First-principles data

With r2SCAN on HSE06 geometries, we obtain for the (F_O + N_O) complex in HfO2 (Pca21, #29) (defect charge +1, S = 1/2, O positions (3 × Hf, d_avg = 2.10 Å) and (3 × Hf, d_avg = 2.10 Å), ~C1 point symmetry) (remark: the electron may be partly the host's own) a net unpaired spin on all fluorine atoms combined of 0.00 electrons, a net unpaired spin on all hafnium atoms combined of -0.02 electrons, a net unpaired spin on all nitrogen atoms combined of 0.83 electrons and a net unpaired spin on all oxygen atoms combined of 0.19 electrons.
With r2SCAN molecular dynamics, we obtain for a recoiling Si atom in SiO2 (α-quartz structure, bonded to 4 O, 180-atom cell at 0 K, kicked about 3° off [10-10], 50° from pointing at a bonded neighbour, on a line that passes 1.0 Å from the O atom 4.0 Å ahead, one trajectory after a recoil of 35.7 eV) an excess potential energy over the defect-free crystal at t = 3.59 fs of 5.05 eV, an excess potential energy over the defect-free crystal at t = 5.07 fs of 7.25 eV, an excess potential energy over the defect-free crystal at t = 7.4 fs of 8.56 eV, an excess potential energy over the defect-free crystal at t = 10.78 fs of 10.70 eV, an excess potential energy over the defect-free crystal at t = 16.22 fs of 15.50 eV and an excess potential energy over the defect-free crystal at t = 24.63 fs of 22.96 eV.